Simulation summary

Cu8AuZn4 (Pmm2) was studied in DFT-r2SCAN, where its E_form equals -0.03 eV per atom.